Crystal  Symmetry  System  Functional  Remark  Result
densified a-SiO₂  -  reaction Si-O + HF → Si-F + H-O of one molecule with one Si-O bond, single typical site: bond length 1.63 Å, Si under attack with 4 O neighbors, departing O with 2 Si neighbors and a bond angle of 148°  r2SCAN on r2SCAN+rVV10 geometries  not checked against measurements; the glass is a bond-switching model  energy of the molecular precursor state relative to the gas-phase molecule plus the empty glass 0.82 eV
beta-Si₃N₄  -  Taᵢ, charge -2, spin 1/2, about C1 symmetry, nucleus: Si with 4 N at 1.71 to 1.75 Å, 3.46 Å from the atom with the most spin, mean of 2 alike  HSE06  a lower, rearranged state exists; the isotropic part lacks core polarization  A_iso(²⁹Si) -9.82 MHz; b(²⁹Si) (A∥ = a + 2b) -0.45 MHz
amorphous InGaZnO4  -  O atom (of a hydroxyl; neighbours Ga at 1.84 Å (which has 4 O), In at 2.12 Å (5 O); H at 1.042 Å; 1.04 Å from the defect) at interstitial H (charge +1; as a hydroxyl; nearest metals Ga at 2.3 Å, In at 2.7 Å, In at 2.8 Å, Ga at 2.8 Å and In at 3.0 Å)  HSE06 on r2SCAN geometries  such values missed their lab check; a learned potential made the glass  ¹⁷O C_Q 5.81 MHz; asymmetry η_Q of the quadrupole coupling tensor 0.08
polar orthorhombic (Pca21) ZrO2 with B on 6.25% of the cation sites and compensating vacancies on 1.56% of the O sites  -  stress-free, one quasi-random Zr30B2O63 cell, single domain, axis 1 the long one and 3 along the polarization as counted from fluorite  HSE06  not checked against measurements  elastic constant C11 323 GPa; elastic constant C22 357 GPa; elastic constant C33 353 GPa; elastic constant C23 125 GPa; elastic constant C13 104 GPa; elastic constant C12 127 GPa
amorphous HfO2 with 6.7 OH per nm²  -  band of the O-H stretch of OH bonded to two Hf (the 2nd highest in wavenumber of 3 such; 2 modes per cell), 1.2 nm² cell  rev-vdW-DF2  not checked against measurements; one small patch, and a learned potential made the glass  IR intensity per cell from the dynamic dipole normal to the surface 55 km/mol
layered hexagonal (held flat) ZnO with Sr on 25% of the cation sites  -  stress-free, one quasi-random Zn36Sr12O48 cell  r2SCAN  not checked against measurements  energy referenced to the wurtzite polymorph 144.4 meV per formula unit
Si–Si acid hydrolysis of SiH(SiH₃)₂-SiH₃ (silicon cluster model, aqueous, with H₃O⁺)  -  direct reaction in 1 M etchant without forming an adduct, 3 extra explicit solvent waters  DLPNO-CCSD(T)/CBS//B3LYP-D4 plus ωB97M-V/SMD solvation  this method missed its lab check; probably too high, as the hydronium must stay beside the bond  Gibbs free energy of the reactant complex relative to the separated reactants at 25 °C 35.4 kJ/mol; ΔG_TS vs. isolated reactants (Si–O formation + Si–Si scission + 2 H transfers, T = 25 °C) 208.4 kJ/mol; Gibbs free energy change from the separated reactants to the product complex at 25 °C 4.5 kJ/mol
gas-phase dissociation TiF4(py)⁺ (in loosely held pieces) → TiF4 + pyridine⁺  -  py: pyridine  ωB97M-V//ωB97X-D3(BJ)  not checked against measurements  fragmentation energy at 0 K 0.18 eV
the gas-phase dissociative ionization e⁻ + SiH2(tBu) → SiH(tBu)⁺ + H + 2 e⁻  -  -  CCSD(T)//ωB97X-D3(BJ)  not checked against measurements  thermochemical onset at 0 K 10.76 eV
MoCl* → Mo* + Cl* on Si-terminated tetragonal MoSi₂(112) with 12.1 preadsorbed O atoms per nm²  -  lateral cell area: 1.24 nm²  rev-vdW-DF2  this method missed its lab check on clean surfaces' barriers; the layer has a lower arrangement that the search missed; the saddle has no imaginary mode on a rigid slab; the surface itself rearranges; the layer rearranges into a higher form than its reference, and a lower one may exist; may include a further rebuilding of the surface  E_TS(covered) − E_TS(clean), both relative to the gas phase 1.24 eV
gas-phase reaction GaH2(NCO) → GaH2 + NCO  -  -  PBE0-D3(BJ)  not checked against measurements  bond dissociation enthalpy at 298 K 437.2 kJ/mol; entropy change of the reaction at 298 K and 1 bar 146 J/(mol K)
amorphous gallium zinc oxide with an atomic Ga:Zn ratio of 1:1  -  O atom (bonded to 2 Ga and 1 Zn; 3.26 Å from the defect) at an O vacancy (charge 0; the missing O was bonded to 3 Ga; nearest metals Ga at 1.5 Å, Ga at 1.7 Å, Ga at 2.7 Å, Zn at 3.1 Å and Zn at 3.2 Å)  LAK on r2SCAN geometries  such values missed their lab check; a learned potential made the glass  ¹⁷O C_Q 4.93 MHz
surface reaction CH₃C(CH₂)CH₂(ads) → tmm(ads) + H(ads) on Ru(10-15)  -  tmm: trimethylenemethane  RPBE//rev-vdW-DF2  not checked against measurements  reaction energy with each species adsorbed separately -0.06 eV
reaction Ir(EtCp)(chd)(g) + 3/2 HCHO(g) → Ir(s) + C6H6(g) + 7/2 C2H4(g) + 3/2 CO(g)  -  chd: 1,3-cyclohexadiene  r2SCAN+rVV10//rev-vdW-DF2  this method missed its lab check, putting depositions too far uphill  ΔE_el for the reaction 1.22 eV; free energy change of the reaction at 200 °C, 1 bar of each gas -1.78 eV; free energy change of the reaction at 300 °C, 1 bar of each gas -2.35 eV; free energy change of the reaction at 400 °C, 1 bar of each gas -2.92 eV
Al substituting for Ni at the Σ5 (210)[001] symmetric tilt grain boundary in NiAl with the CsCl structure  -  nickel site, 2.7 Å from the GB plane, single antisite in a boundary cell of 0.73 nm²  r2SCAN  not checked against measurements  solute segregation energy, referenced to a substitutional site in bulk NiAl (negative values favour segregation) -0.46 eV
gas-phase reaction Al(OiPr)3 + H2S → Al(OiPr)2(SH) + iPrOH  -  -  transition-state theory on CCSD(T)//PBE0-D3(BJ)  not checked against measurements; the saddle lies below the separated products; the reactants first form a complex; the barrier from the reactants' complex may be much higher  log10 of the reaction frequency per molecule (s⁻¹) in 100 Pa of co-reactant at 200 °C 4.0; log10 of the reaction frequency per molecule (s⁻¹) in 100 Pa of co-reactant at 300 °C 3.8; log10 of the reaction frequency per molecule (s⁻¹) in 100 Pa of co-reactant at 400 °C 3.6
gas-phase ligand exchange Ta((CH3)3CN)(N(CH3)2)3 + AlH3 → TaH((CH3)3CN)(N(CH3)2)2 + AlH2(N(CH3)2)  -  -  transition-state theory with Eckart tunneling on PBE0-D3(BJ)//ωB97X-D3(BJ)  not checked against measurements; in ωB97M-V at 300 °C it's limited by collisions, so only an upper bound; overstated, as the saddle lies below the reactants; the pair may be trapped as a complex  log₁₀ of the second-order rate constant (cm³ molecule⁻¹ s⁻¹) in the infinite-pressure limit at 100 °C -9.4; log₁₀ of the second-order rate constant (cm³ molecule⁻¹ s⁻¹) in the infinite-pressure limit at 200 °C -9.3; log₁₀ of the second-order rate constant (cm³ molecule⁻¹ s⁻¹) in the infinite-pressure limit at 300 °C -9.3; log₁₀ of the second-order rate constant (cm³ molecule⁻¹ s⁻¹) in the infinite-pressure limit at 400 °C -9.3
PbSe  Fm-3m, #225  glide on (111) with slip vector 1/6[-1-12]  r2SCAN  -  magnitude of the slip vector 2.522 Å
[WO₄]²⁻(aq) + H₄SiO₄(aq) ⇌ [WO₃(H₂SiO₄)(H₂O)]²⁻(aq)  -  ligand, in any protonation state: silicate  r2SCAN-D4/SMD//B3LYP-D4 with 12 explicit outer waters  not checked against measurements, and ωB97M-V/SMD's mean absolute error on binding constants is 1.8 log units  log10(K_eq) at T = 25 °C -9.0
alpha-Al₂O₃  R-3c, #167  Cᵢ, charge +3, spin 1/2, about C1 symmetry, nucleus: Al with 6 O at 1.75 to 2.17 Å, 2.43 Å from the atom with the most spin  DD-PBE0 on HSE06 geometries  a lower, rearranged state exists; the isotropic part lacks core polarization  isotropic hyperfine parameter a for ²⁷Al 15.2 MHz; axial hyperfine coupling constant b of ²⁷Al with A∥ = a + 2b 1.36 MHz
hydrogen-covered silicon (001) 2×1 surface  -  reaction H* + H* → H2(g) (recombinative desorption) at neighbouring atoms of two dimers in one row (Si-H and Si-H), lateral cell area of 2.36 nm²  RPBE//r2SCAN+rVV10  r2SCAN+rVV10 missed its lab check on barriers  E_a 2.13 eV; ΔE‡_rev (adsorbed products) 0.02 eV; overall reaction barrier, maximum energy rise from any state to a subsequent state, including product desorption 2.13 eV
decomposition of adsorbed Al(CH₃)₃ to adsorbed Al(CH₃)₂ and adsorbed CH₃ on Mo(110) with 10.7 preadsorbed F atoms per nm²  -  lateral cell area: 1.12 nm²  harmonic transition-state theory on r2SCAN+rVV10//rev-vdW-DF2  the same calculation in rev-vdW-DF2 missed its lab check on clean surfaces' barriers; the layer has a lower arrangement that the search missed; the saddle has no imaginary mode on a rigid slab; the layer rearranges into a higher form than its reference, and a lower one may exist; may be too fast, as any rise to the separated fragments isn't counted  log10 of the reactive sticking probability at 300 °C, assuming no blocking by the layer 0.0
HfBe2  P6/mmm  r2SCAN structure  r2SCAN with spin–orbit coupling + Boltzmann transport with a constant relaxation time  the same calculation in r2SCAN missed its lab check on Hall coefficients for a constant mean free path; the lattice has imaginary phonons at 295 K in one or more functionals  ordinary R_H at 295 K (H ∥ a, low-field limit, negative if electron-like) 0.849 ×10⁻¹⁰ m³/C; weak-field ordinary Hall constant at 295 K for a c-axis field (positive if hole-like) 3.53 ×10⁻¹⁰ m³/C; ordinary Hall effect (OHE) coefficient averaged over orientations at 295 K (weak field, negative for electrons) 1.74 ×10⁻¹⁰ m³/C
gas-phase reaction Ru(C6H6)(chd) → Ru(chd) + C6H6  -  chd: 1,3-cyclohexadiene  rev-vdW-DF2//PBE0-D3(BJ)  not checked against measurements  molar enthalpy of reaction at 298 K 303.4 kJ/mol